First-principles data

Within rev-vdW-DF2//r2SCAN+rVV10, a neutral P atom on Ge's site in hydrogen-passivated germanium (111) surface (1.25 nm² simulation cell) (remark: r2SCAN+rVV10 missed its lab check) is found to have a segregation energy from the eighth atomic layer to the top atomic layer (negative if favourable) of -0.08 eV, a segregation energy from the eighth atomic layer to the second atomic layer (negative if favourable) of 0.04 eV, a segregation energy from the eighth atomic layer to the third atomic layer (negative if favourable) of 0.07 eV, a segregation energy from the eighth atomic layer to the fourth atomic layer (negative if favourable) of 0.06 eV and a segregation energy from the eighth atomic layer to the top atomic layer, with that site's H gone to the gas as ½ H2 (negative if favourable) of -0.79 eV.